Simulation summary

Calculations on rhombohedral HfZrCSe (space group R3m) with HSE06 yield a computed band gap of 0.00 eV.
Calculations on monoclinic gallium orthoniobate (space group C2/m) (+1.5% biaxial strain in (001), no Poisson relaxation) with WC yield a computed band gap of 3.48 eV.